LDA run on 4H-SiC, (112̄0) in-plane biaxial strain of +2% finished: computed band gap = 1.9 eV; vs observed: unstrained SiC (4H, P63mc): band gap = 3.26 eV (below 5 K)
LDA run on NaMoO₃ (R3̄c), (0001) in-plane biaxial strain of +1% finished: volume = 11 Å³ per atom
PBEsol run on Ba₂Sn₂Se₃Te₃ (Cm) finished: formation energy per atom = -0.8 eV/atom
PBE run on Ta₃W₂C₅ (I4/mmm), (001) in-plane biaxial strain of -1.6% finished: (001) out-of-plane strain = 0.634 %
MACE-MPA-0 (machine-learned potential) run on CuAlC₂O₆ (R3̄), (0001) in-plane biaxial strain of +1.5% finished: energy relative to the unstrained structure = 3.443 meV per atom, mean in-plane normal stress in the tension-positive convention = 3.722 GPa
non-SCC DFTB (tight binding) run on high quartz (SiO₂), -3% biaxial strain parallel to (0001), zero out-of-plane strain finished: energy relative to the unstrained structure = 22.52 meV per atom, mean in-plane normal stress in the tension-positive convention = -9.603 GPa
PET-OMat-S+D3(BJ) (machine-learned potential) run on Y₂Sc₂InN₅ (R3m) finished: C44 = 104.8 GPa, polycrystalline Poisson's ratio ν (Hill average) = 0.236, longitudinal sound velocity v_l (polycrystalline) = 7.511 km/s, v_t (polycrystal) = 4.417 km/s, Debye temperature Θ_D from the average sound velocity = 623.8 K
PBE run on GeZr₂O₆ (P3̄m1), lattice fixed to that of HfZr₂O₆ finished: hole effective mass (harmonic mean over directions) = 0.998 mₑ